Simulation summary

Q: What does PBEsol give for Sn_Ga (site 2 of 3) in Ga4AuPd3Ca2 (space group C222, #21) (site fraction 1/12)?
A: The substitution energy E_sub is 0.12 eV.

Task: estimate the TASK result for a (110) thin film of RaTe (about 13 Å thick, with barium in place of the outermost radium).
Answer: valence band maximum below the vacuum level 3.93 eV

Task: estimate the r2SCAN+rVV10 result for Au_B (6-fold site) in MgB4 (space group Pnma, #62) (site fraction 1/32).
Answer: substitution energy E_sub 4.13 eV

Task: estimate the PBEsol result for neutral V_Al (site 1 of 3) in Al4Pt3IrCa2 (space group P-4m2, #115) (30-site supercell, all Δμ = 0 relative to the elemental phases).
Answer: energy of formation 2.28 eV

Task: estimate the HSE12 result for the (010) surface of Sc3InN4 (space group Pmmn) (11.3 Å film).
Answer: valence band maximum below the vacuum level 4.47 eV

Q: What does HSE06 give for Pd4LaGe2 (space group P4_2/mnm, #136)?
A: The average DOS within approximately ±0.4 eV of the Fermi level is 0.429 states/eV per atom.

Q: What does PBEsol give for a (110) slab of chalcopyrite CdSiSb2 (film 9.0 angstroms in thickness)?
A: The valence band maximum below the vacuum level is 4.67 eV.

Task: estimate the r2SCAN+D3(BJ)+SOC result for neutral V_Pd in PdHf2H2 (space group I4/mmm, #139) (25-atom supercell).
Answer: average DOS within approximately ±0.4 eV of the Fermi level 0.546 states/eV per atom

Q: What does HSE06 give for a (100) slab of TiCaN2 (space group Pmmn, #59) (film 9.0 angstroms in thickness)?
A: The calculated minimum direct band gap is 2.668 eV.

Task: estimate the HSE06 result for I_Se in YSeF (space group P6_3/mmc, #194) (site fraction 1/8) (remark: doubtful: differences from other cells or methods may come from unequal k-meshes, smearings or other settings).
Answer: calculated maximum bandgap in the neighbourhood of the Fermi energy 2.614 eV

Q: What does PET-MAD-S 1.6 (machine-learned potential) give for Re_Ta in TaB2 (space group P-3m1, #164) (site fraction 1/18)?
A: The substitution energy E_sub is 2.61 eV.

Task: estimate the r2SCAN result for MoTi4N4 (space group I4/m, #87).
Answer: E_form -1.64 eV per atom

Experimentally, bulk CuAu3 (ordered L1_2, Pm-3m) has a band gap of 0 eV (metallic, no gap).
Task: estimate the PBEsol result for a (311) slab of L12-ordered CuAu3 (film 6.0 angstroms in thickness).
Answer: calculated band-gap energy 0.00 eV

Q: What does optB88-vdW give for V2Nb2B3 (space group C2/m, #12)?
A: The cell volume per atom is 12.4 Å³ per atom.

Task: estimate the PBEsol result for neutral V_As in Sc3CAs (space group Cmcm, #63) (30-atom supercell).
Answer: average DOS within approximately ±0.4 eV of the Fermi level 0.839 states/eV per atom

Q: What does HSE06+D3(BJ) give for a 2D form of MoV2S6 (space group C2/m, #12) (1 layer thick)?
A: The E_vac − E_F is 5.74 eV.